formula, method, remark, "E_th (thermochemical, 0 K) [eV]"
gas-phase DEA channel TiF(NH2) + e⁻ → TiF + NH2⁻, B2GP-PLYP-D3(BJ)//ωB97X-D3(BJ), not checked against measurements, 3.40